We ran r2SCAN+rVV10 on P6$_{3}$/mmc Zr$_{3}$Al$_{3}$C$_{5}$(0001) deposited on R3m MoS$_{2}$(0001) and found that its shortest film–substrate distance is 2.39 Å and its dipole potential step across the interface is -0.99 eV.
When a crystalline Zr$_{3}$Nb/a-ZrO$_{2}$ stack, interfacial oxygen 4.5 nm⁻² is calculated with r2SCAN meta-GGA (remark: a learned potential made the glass; this method failed its lab check), the effective work function of the metal on the dielectric is 3.542 eV.